Calculated properties

monoclinic NiAg$_{2}$K$_{3}$Br$_{9}$ in P2$_{1}$/m / r2SCAN+U+rVV10 / states at the Fermi level: 0.22 per eV per atom
U6Co12Ge4C in Im-3m / r2SCAN meta-GGA / net magnetic moment: 0.09 μB/atom
rhombohedral As$_{8}$Te$_{3}$ in R$\bar{3}$m / r2SCAN+rVV10 / plasma frequency: 1.47 eV / rms Fermi velocity: 5.43 ×10⁵ m/s / resistivity times mean free path: 131 ×10⁻¹⁶ Ω m² / lowest plasma frequency: 1.26 eV / highest plasma frequency: 1.56 eV / resistivity times mean free path along best axis: 119 ×10⁻¹⁶ Ω m²
orthorhombic Al$_{2}$Pd$_{8}$Mg in Immm / r2SCAN meta-GGA / states at the Fermi level: 0.30 per eV per atom
hexagonal Sn$_{3}$PdIr$_{2}$Sc$_{3}$ in P$\bar{6}$2m / r2SCAN meta-GGA / states at the Fermi level per eV per atom of its element (Sc 3d): 0.24 / states at the Fermi level per eV per atom of its element (Ir 5d): 0.14 / states at the Fermi level per eV per atom of its element (Pd 4d): 0.046 / states at the Fermi level per eV per atom of its element (Sn 5s): 0.006 / states at the Fermi level per eV per atom of its element (Sn 5p): 0.14
Pt4GaSb in P4/mmm / r2SCAN meta-GGA / states at the Fermi level per eV per atom of its element (Pt 5d): 0.22 / states at the Fermi level per eV per atom of its element (Ga 4s): 0.057 / states at the Fermi level per eV per atom of its element (Ga 4p): 0.23 / states at the Fermi level per eV per atom of its element (Sb 5s): 0.050 / states at the Fermi level per eV per atom of its element (Sb 5p): 0.30
Mg5PtIn in P4/mmm / r2SCAN meta-GGA / colour CIELAB (L*): 86 / colour CIELAB (a*): 0.00 / colour CIELAB (b*): 1 / colour CIELAB (C*): 1
cubic Zn$_{3}$Co$_{2}$Si in Fd$\bar{3}$m / r2SCAN meta-GGA / quadrupole coupling size (Zn): 19.9 MHz / highest NQR line (Zn): 5.70 MHz / field gradient Vzz (Si): -5.01 ×10²¹ V/m² / field gradient's asymmetry (Si): 0.00
CaNi2Sn2 in P4/nmm / r2SCAN meta-GGA / nearest neighbours (Ni–Sn): 2.52 Å / nearest neighbours (Ca–Ni): 3.30 Å
orthorhombic Ag$_{10}$YBa in Pmmm / r2SCAN meta-GGA / colour CIELAB (L*): 88 / colour CIELAB (a*): -2 / colour CIELAB (b*): 15 / colour CIELAB (C*): 15
LaPdGaGe2 in No. 119 / r2SCAN meta-GGA / calculated band gap: 0.00 eV
AgZn2F5 in Cmcm / r2SCAN meta-GGA / nearest neighbours (Zn–F): 1.98 Å / nearest neighbours (Ag–F): 2.41 Å
monoclinic C$_{6}$H$_{4}$AgNO$_{2}$ in P2$_{1}$/c / r2SCAN+rVV10 / shear modulus: 10.4 GPa / Young's modulus: 28.0 GPa / Poisson ratio: 0.34 / density: 2.73 g/cm³ / hydrostatic bulk modulus: 19.0 GPa / universal anisotropy index: 45
La4ScAg3 in Pmmm / r2SCAN meta-GGA (remark: metallic, and in good metals electrons carry most of the heat) / bulk over shear modulus: 2.83 / longitudinal sound speed: 3.24 km/s / transverse sound speed: 1.59 km/s / mean sound speed: 1.78 km/s / Debye temperature: 174 K / minimum lattice thermal conductivity: 0.38 W/(m K)
monoclinic VZrTe$_{4}$ in C2/m / r2SCAN+rVV10 / electrons per atom (filled shells, Zr 4d): 2.9 / electrons per atom (filled shells, V 3d): 3.8 / band centre from the Fermi level (filled shells, V 3d): -1.68 eV / electrons per atom (filled shells, Te 5s): 1.8 / band centre from the Fermi level (filled shells, Te 5s): -10.97 eV / electrons per atom (filled shells, Te 5p): 4.3
tetragonal Mn$_{2}$Rb$_{3}$Br$_{2}$Cl$_{5}$ in I4/mmm / r2SCAN+U+rVV10 / formation energy: -1.91 eV/atom
orthorhombic In$_{6}$PdRh$_{5}$ in Cmmm / r2SCAN meta-GGA / states at the Fermi level: 0.54 per eV per atom
tetragonal GaCu$_{2}$Y$_{3}$ in P4/mmm / r2SCAN meta-GGA / absorption of a small sphere in water (400 to 700 nm): 19 μm²/μm³ / absorption of a small sphere in water (700 to 1350 nm): 6.9 μm²/μm³
monoclinic CoSrF$_{5}$ in C2/c / r2SCAN+U / net magnetic moment: 0.00 μB/atom
orthorhombic NiTi$_{3}$O in Cmcm / r2SCAN meta-GGA / mean Bader charge (Ti): 1.18 e / mean Bader charge (Ni): -2.03 e / mean Bader charge (O): -1.50 e
triclinic La$_{3}$CI$_{5}$ in P$\bar{1}$ / r2SCAN+rVV10 / energy above hull: 2 meV/atom / cohesive energy: 4.60 eV/atom / density: 5.22 g/cm³ / formation energy with spin-orbit coupling: -1.518 eV/atom
cubic Ag$_{7}$NaCl$_{12}$ in Im$\bar{3}$ / r2SCAN meta-GGA / formation energy: -0.71 eV/atom
cubic ZnCuY$_{2}$ in Fm$\bar{3}$m / r2SCAN meta-GGA / formation energy: -0.29 eV/atom
tetragonal Ga$_{4}$Ir$_{3}$NiLa$_{2}$ in P$\bar{4}$m2 / r2SCAN meta-GGA / colour CIELAB (L*): 78 / colour CIELAB (a*): -2 / colour CIELAB (b*): -1 / colour CIELAB (C*): 3
tetragonal FeMo$_{2}$Ta$_{3}$ in P4/mmm / r2SCAN meta-GGA / sizes of spin moments (with spin-orbit coupling, Fe): 1.86 μB
monoclinic GaLaSe$_{2}$ in P2$_{1}$/m / r2SCAN+rVV10 / electron mass (along b): 0.33 m_e / electron mass (at 2° from a): 0.34 m_e / electron mass (at 2° from the normal to the ab plane): 0.52 m_e
Cd3SnS2F6 in C2/m / r2SCAN shifted to the HSE06 gap / refractive index at long wavelengths: 1.90 / electronic permittivity: 3.60 / refractive index at 589 nm: 1.96 / birefringence at long wavelengths: 0.147 / birefringence at 589 nm: 0.157 / Abbe number: 20
rhombohedral PmScB$_{2}$O$_{6}$ in R$\bar{3}$ / r2SCAN meta-GGA / mean electron effective mass: 1.70 m_e
monoclinic Sn$_{5}$Se$_{4}$S in C2/m / HSE06 hybrid DFT / calculated band gap: 0.00 eV
SrNi2(AsO4)2·2H2O in C2/m / r2SCAN+U / electron mass (along [101]): 0.47 m_e / electron mass (across that direction): 0.43 m_e
tetragonal AuCsBrCl$_{2}$ in I4/mmm / r2SCAN+rVV10 / mean Bader charge (Cs): 0.88 e / mean Bader charge (Au): 0.55 e / mean Bader charge (Br): -0.48 e / mean Bader charge (Cl): -0.48 e
orthorhombic SnAuCa in Pnma / r2SCAN meta-GGA / states at the Fermi level: 0.29 per eV per atom